First-principles data

bare Ru(0001), tris(dimethylamino)silane adsorbed on a full inhibitor layer of butanethiol (bound by BuSH → C4H9S* + ½ H2; 5.7 per nm²), 1.57 nm² cell, gas at 10 Pa by transition-state theory on r²SCAN+rVV10 (remark: not checked against measurements; with estimated vibrations) → base-10 logarithm of the equilibrium fractional coverage of the intact adsorbate at 250 °C, without reactions -9.9
amorphous HfO2 with 6.7 OH per nm², tetrakis(dimethylamido)hafnium adsorbed on a full inhibitor layer of 1-hexyne (bound by BuCCH + OH* → C6H9* + H2O; 5.0 per nm²), less one molecule per cell,, 1.19 nm² cell, gas at 10 Pa by transition-state theory on HSE06-D3(BJ)//r²SCAN+rVV10 (remark: not checked against measurements; one patch of a glass that a learned potential made; with estimated vibrations) → base-10 logarithm of the equilibrium fractional coverage of the intact adsorbate at 250 °C, without reactions -8.1
bare Cu(111) slab, RuO4 adsorbed on a full inhibitor layer of 1-octanethiol (bound by OctSH → C8H17S* + ½ H2; 6.1 per nm²), 1.48 nm² supercell, gas pressure 10 Pa by transition-state theory on optB88-vdW//r²SCAN+rVV10 (remark: not checked against measurements; with estimated vibrations) → base-10 logarithm of the equilibrium fractional coverage of the intact adsorbate at 250 °C, without reactions -4.7
bare W(110), trichloro(cyclopentadienyl)hafnium adsorbed on a full inhibitor layer of butanethiol (bound by BuSH → C4H9S* + ½ H2; 6.1 per nm²), 1.48 nm² cell, gas at 10 Pa by transition-state theory on rev-vdW-DF2//r²SCAN+rVV10 (remark: not checked against measurements; with estimated vibrations) → base-10 logarithm of the equilibrium fractional coverage of the intact adsorbate at 250 °C, without reactions -12.0
dried amorphous SiO2, with strained, exposed Si and 1.4 free OH per nm², tricarbonyl(trimethylenemethane)ruthenium adsorbed on a full inhibitor layer of butanethiol (bound by BuSH → C4H9S* + H*; 0.7 per nm²), 1.45 nm² cell, gas at 10 Pa by transition-state theory on optB88-vdW//r²SCAN+rVV10 (remark: not checked against measurements; one patch of a glass that a learned potential made; the slab has a lower form; with estimated vibrations) → base-10 logarithm of the equilibrium fractional coverage of the intact adsorbate at 250 °C, without reactions -6.2
bare TiN(100) slab, H2O adsorbed on a full inhibitor layer of trimethoxy(propyl)silane (bound by Si(nPr)(OMe)3 → SiC5H13O2* + CH3O*; 1.7 per nm²), 1.78 nm² supercell, gas pressure 10 Pa by transition-state theory on optB88-vdW//r²SCAN+rVV10 (remark: r2SCAN+rVV10 missed its lab check on layers' densities and losses) → base-10 logarithm of the equilibrium fractional coverage of the intact adsorbate at 250 °C, without reactions -7.5
a-Al2O3 with a surface OH coverage of 7.2 per nm², diethylzinc adsorbed on a full inhibitor layer of aniline (bound by aniline + OH* → C6H6N* + H2O; 4.5 per nm²), less one molecule per cell,, 1.11 nm² supercell, gas pressure 10 Pa by transition-state theory on optB88-vdW//r²SCAN+rVV10 (remark: not checked against measurements; crowded by its periodic images; one patch of a glass that a learned potential made; the slab has a lower form; with estimated vibrations) → base-10 logarithm of the equilibrium fractional coverage of the intact adsorbate at 250 °C, without reactions -7.0
OH-covered wurtzite CoO(0001) (5.7 bridging OH/nm²) as a model for the native oxide on Co, MoCl5 adsorbed on a full inhibitor layer of butylphosphonic acid (bound by BuPO3H2 → PC4H10O3* + H*; 2.8 per nm²), 1.40 nm² supercell, gas pressure 10 Pa by transition-state theory on r²SCAN+rVV10 (remark: not checked against measurements; with estimated vibrations) → base-10 logarithm of the equilibrium fractional coverage of the intact adsorbate at 400 °C, without reactions 0.0
(0001) surface of β-Si3N4 bearing 6.0 Si-H bonds and 6.0 NH groups per square nanometer, MoCl5 adsorbed, 1.50 nm² supercell, gas pressure 10 Pa by transition-state theory on r²SCAN+rVV10 (remark: not checked against measurements; includes a rearrangement of the surface; the adsorbed molecule has a nearly broken bond) → base-10 logarithm of the equilibrium fractional coverage of the intact adsorbate at 250 °C, without reactions -5.3
bare Mo(110), Mo(CO)6 adsorbed on a full inhibitor layer of acetic acid (bound by AcOH → C2H3O* + O* + ½ H2; 3.9 per nm²), less one molecule per cell,, 1.54 nm² cell, gas at 10 Pa by transition-state theory on r²SCAN+rVV10 (remark: not checked against measurements; with estimated vibrations) → base-10 logarithm of the equilibrium fractional coverage of the intact adsorbate at 250 °C, without reactions -5.7
Ru(EtCp)(NC4H4)-exposed amorphous Ta2O5 (4.7 OH·nm⁻²) carrying O-Ru(EtCp)* from reaction with O-H*, with pyrrole released, H2 adsorbed, 1.27 nm² supercell, gas pressure 10 Pa by transition-state theory on HSE06-D3(BJ)//r²SCAN+rVV10 (remark: not checked against measurements; one patch of a glass that a learned potential made; the slab has a lower form) → base-10 logarithm of the equilibrium fractional coverage of the intact adsorbate at 250 °C, without reactions -7.5